DFT results

InGaZnO₄ with an amorphous structure, In atom (neighbours O at 2.05, 2.07, 2.25, 2.41 and 2.53 Å; nearest metal In at 3.34 Å; 1.97 Å from the defect) at an O vacancy (charge +1; the missing O was bonded to 2 In and 1 Ga; nearest metals In at 1.9 Å, In at 2.0 Å, Ga at 2.6 Å, Ga at 2.7 Å and In at 3.5 Å) by LAK on r2SCAN geometries (remark: a learned potential made the glass) -> s-like net spin within the atom's PAW radius 0.058 electrons, p spin population ρ_p inside the atom's PAW sphere 0.057 electrons, net spin of d character in the atom's projector augmented-wave sphere 0.008 electrons